First-principles data

| Formula | Space group | Functional | Remark | E_f [eV per atom] |
|---|---|---|---|---|
| ZnSnN2 | Pm | rev-vdW-DF2 | doubtful: it includes the strain energy of another functional's geometry | 0.09 |
| CdHgZnTe3 | Cm, no. 8 | r²SCAN | - | -0.43 |
| Cr2MoN3 | Immm, no. 71 | MACE-MPA-0 (machine-learned potential) | - | -0.31 |
| Sr2ZrRuO6 | P4/mmm | LDA | not the ground state; doubtful: it includes the strain energy of another functional's geometry | -2.86 |